Computed values

Q: What does r2SCAN+D3(BJ)-ATM give for Au2CuSn4 [C2/m] (remark: doubtful: it includes the strain energy of another functional's geometry)?
A: The formation energy is -0.08 eV per atom.

Task: estimate the HSE06 hybrid DFT result for calcium magnesium zinc nitride (Ca2MgZnN) [No. 123].
Answer: density of states within about 0.4 eV of the Fermi level 0.462 states/eV per atom, shear modulus (Hill average) 36.13 GPa, Young's modulus (Hill average) 88.94 GPa, highest zone-centre vibration of the computed cell 491.6 cm⁻¹, Poisson's ratio (Hill average) 0.231 and longitudinal speed of sound in a polycrystal 5.917 km/s

Q: What does HSE06 hybrid DFT give for LaTlSSe [No. 160]?
A: The lattice constant a is 4.343 Å, the lattice constant c is 22.79 Å, the density is 6.081 g/cm³, the mean distance to the nearest neighbour is 3.020 Å and the shortest distance between two atoms is 2.879 Å.

Task: estimate the optB86b-vdW result for the (010) facet of magnesium mercury telluride (MgHg2Te3) [No. 9] (d_slab = 20.6 Å).
Answer: electron affinity 4.57 eV

Q: What does HSE06 hybrid DFT give for a neutral Si vacancy (site 3 of 3) in La2TiIr3Si4 [P-4m2] (30-atom cell, from the pure elements) (remark: doubtful: it includes the strain energy of another functional's geometry)?
A: The formation energy is 2.84 eV.

Task: estimate the r2SCAN meta-GGA result for a Va_{O}[0] center (next to 1 Ga and 1 Ge) in Sr3Ga3Ge2TaO14 [No. 150] (46-atom simulation cell).
Answer: mean outward shift of the defect site's first shell of neighbours -0.298 Å and largest shift of a host atom 0.351 Å

Task: estimate the r2SCAN meta-GGA result for a Ga_{Nb} center (next to 3 S and 3 Se) in ordered NbSnS3.5Se0.5 [No. 156] (1 of 6 replaced) (remark: doubtful: it includes the strain energy of another functional's geometry).
Answer: substitution energy 1.89 eV

Q: What does DFT (PBEsol) give for rocksalt tin monotelluride [No. 225]?
A: The lattice constant a is 6.290 Å.
Experiment gives it a = 6.313 Å (300 K).

Q: What does TASK give for a Va_{Nb}[0] center (site 2 of 2) in Nb2WSe2Te4 [No. 156] (36-atom simulation cell)?
A: The density of states within about 0.4 eV of the Fermi level is 0.396 states/eV per atom.

Task: estimate the HISS result for a sheet of InSbTe3 [Pnma] (3 layers).
Answer: calculated smallest direct gap 1.338 eV and hole mass (harmonic mean over directions) 0.386 m_e

Q: What does HSE06 hybrid DFT give for an Al_{As}[0] center (site 1 of 3) in GaAl6P4As3 [No. 160] (42-atom simulation cell)?
A: The calculated widest gap near the Fermi level is 0.396 eV and the calculated gap between filled and empty levels is 0.000 eV.

Q: What does MS2 give for β-Ti3Au?
A: The density of states within about 0.4 eV of the Fermi level is 1.025 states/eV per atom.

Task: estimate the HSE06 hybrid DFT result for an In_{Pt} center in pyrite-type platinum dinitride (1 of 16 replaced).
Answer: calculated widest gap near the Fermi level 1.935 eV and calculated gap between filled and empty levels 0.000 eV

Task: estimate the HSE06+D3 result for LaScH2I4 [No. 12].
Answer: calculated band gap 3.21 eV

Q: What does HSEsol give for the (001) facet of YScIr intermetallic [No. 62] (d_slab = 8.6 Å)?
A: The density of states within about 0.2 eV of the Fermi level is 0.746 states/eV per atom.

Task: estimate the rVV10 result for a Va_{V}[0] center in vanadium trichloride (VCl3) [No. 162] (24-atom supercell, V-rich conditions).
Answer: formation energy 3.49 eV